bare IrO2(110) with adsorbed AlMe2Cl, coverage 0.83 per nm², intact
functional: rev-vdW-DF2
remark: the thin slab distorts; at best metastable, as a reacted form is lower in r2SCAN+rVV10
shortest Cl-Ir bond length between adsorbate and surface: 2.35 angstrom

atomic chlorine adsorbed on iridium (111) with oxygen preadsorbed at 9.7 atoms/nm², 1.03 nm² cell
functional: rev-vdW-DF2
remark: the layer rearranges into a higher form than its reference, and a lower one may exist; the search may have missed a lower arrangement of the layer
minimum adsorbate–surface Cl–Ir distance: 2.31 angstrom